A surface Al atom (bonded to 6 Al, and to N of the adsorbate; 1.3 Å below the adsorbate-free surface's top heavy atom; one of 2 alike) beside reacted NF3 (split into N (on Al) and 3 × F (on Al)) on bare Al(111) (coverage 0.91 per nm²) was studied in r²SCAN on r²SCAN+rVV10 geometries (remark: other products may be lower), where its ground-state q_Bader(Al) equals 0.80 e and its atoms-in-molecules (AIM) charge on Al with the core vacancy present and its charge counted equals -0.30 e.